PBEsol on r2SCAN+rVV10 geometries run on (101)-oriented TiO2/GeO2 superlattice in the rutile structure, fully relaxed P21/c cell, 3/1 cation-plane repeat, ideal rutile coordinate system (remark: not checked against measurements) finished: average oxygen Born charge along a = -2.76 e, mean Born charge of oxygen in the b direction = -2.81 e, mean oxygen Born dynamical charge along c = -3.28 e